First-principles data

formula, case, method, remark, "log10 k_r (s⁻¹, ZPE-corrected, T = 125 °C)", "log10 k_r (s⁻¹, ZPE-corrected, T = 400 °C)"
O-vacancy defect near the interface of an amorphous HfO2 film on amorphous SiO2 (model #2), "2.6 Å into the amorphous HfO2 from interface 1, total charge 0, reaction: the O vacancy + H2 → 2 H on its cations", RPBE + transition-state theory with a kT/h prefactor, one path at one site in one model; the products have a lower arrangement; not checked against measurements, -16.7, -4.4
dangling bond of O3≡Si• type near the SiO2/Si0.5Ge0.5(001) interface (Si0.5Ge0.5 strained to Si), "3.6 Å into the amorphous SiO2 from interface 2, total charge 0, reaction: Si-H + NH3 → Si-NH2 + H2", HSE06 + transition-state theory with a kT/h prefactor, one path at one site in one model; an end point may not be fully relaxed; the products have a lower arrangement; not checked against measurements, -7.8, 0.9